Calculated properties

Within r2SCAN meta-GGA, IrFe4 in I4/m (uniaxial [110] strain of +1%) is found to have a near-Fermi-level density of states (DOS, window half-width ≈ 0.2 eV) of 0.488 states/eV per atom, a spin polarization near EF of -17.17 %, a largest on-site spin moment of 2.947 μB, an elastic strain energy of 0.663 meV per atom and an applied uniaxial stress (σ > 0 for tension) of 1.677 GPa.
Within HSE03, Ti5Sc in P-62m is found to have an atomic volume of 18.2 Å^3/atom.
MgTe in R-3m (uniaxial [11-20] strain of -1%) was studied in rev-vdW-DF2 (remark: without LO-TO splitting), where its top zone-centre optical mode equals 253 cm^-1.
Within DFT-LDA, Ta10NiPt in C2/m is found to have a near-Fermi-level density of states (DOS, window half-width ≈ 0.4 eV) of 0.925 states/eV per atom.
Within DFT (PBEsol), Pt3Co in C2/m is found to have a B0 of 268 GPa.
RbKCd2P2 in P-3m1 was studied in PET-OMAD-S (machine-learned potential), where its atomic volume equals 28.4 Å^3/atom.
Within r2SCAN meta-GGA, MgB2GeN4 in I-42m is found to have a computed band gap of 3.71 eV.
Within PET-OMAD-S (machine-learned potential), TaAlSrBaO6 in F-43m is found to have a B0 of 172 GPa.
MgBa3O in Pm-3m (-1% isotropic strain within the (001) plane) was studied in r2SCAN meta-GGA, where its atomic volume equals 34.8 Å^3/atom.
Within HSE06 hybrid DFT, CoRh3 in Pm-3m is found to have a computed band gap of 0.00 eV.
Within PBEsol+SOC, SnNiF6 in R-3 is found to have a net spin moment of 0.25 μ_B/atom.
Within HSE06+D3, AsSeCl in P3m1 is found to have a wavenumber of the lowest-lying optical phonon at the Brillouin zone centre (negative if imaginary) of 87.99 cm^-1.
Within DFT (PBEsol), Hf3Ru3BP2 in P-62m is found to have a single-crystal elastic constant C33 of 343.9 GPa, a single-crystal elastic constant C44 of 149.7 GPa, a νH of 0.277, a longitudinal sound speed in the polycrystalline material of 5.838 km s⁻¹, a transverse wave speed cT in a polycrystalline solid of 3.243 km s⁻¹ and an elastic Debye temperature θD of 445.8 K.
Within DFT (PBEsol), SnCuMg2 in P4/mmm (same cell size and shape as Mg2AuSn) (remark: doubtful) is found to have a mean magnitude of the group velocity on the Fermi surface of 9.774 10⁵ m/s.
Cu3KSSe in P3m1 was studied in DFT-LDA, where its computed minimum direct band gap equals 1.284 eV.
Within DFT (PBEsol), Hg3SnMg2Se3Te3 in Cm is found to have an atomic volume of 31.2 Å^3/atom.
ordered In0.75Ga0.25As0.25Sb0.75 in Pm was studied in MACE-MPA-0 (machine-learned potential) (remark: without LO-TO splitting), where its top zone-centre optical mode equals 203 cm^-1.
Within HSE06 hybrid DFT, AlNi2Mg in P4/mmm (uniaxial [110] strain of +1.5%) is found to have a computed band gap of 0.00 eV.
TbSCl in P4/nmm was studied in SevenNet-0 (machine-learned potential), where its B0 equals 78 GPa.
Within PET-OMat-S (machine-learned potential), Rb2CN2 in C2/m (remark: without LO-TO splitting) is found to have a top zone-centre optical mode of 1993 cm^-1.
Co2Al2Si in P-3m1 (-1% uniaxial strain along [0001]) was studied in r2SCAN meta-GGA, where its wavenumber of the lowest-lying optical phonon at the Brillouin zone centre (negative if imaginary) equals 235.0 cm^-1.
Al3Zr in Pm-3m (under an applied pressure of 12 GPa) was studied in HSE06 hybrid DFT (remark: without LO-TO splitting), where its top zone-centre optical mode equals 382 cm^-1.
Co2NiMgN in P4/mmm was studied in WC, where its near-Fermi-level density of states (DOS, window half-width ≈ 0.2 eV) equals 0.916 states/eV per atom, its spin polarization near EF equals -34.67 % and its largest on-site spin moment equals 0.944 μB.
ScIn3O6 in R-3 (same cell size and shape as Y3ScO6) was studied in G0W0+BSE, where its real part of the complex refractive index at 589 nm with excitonic effects equals 2.215.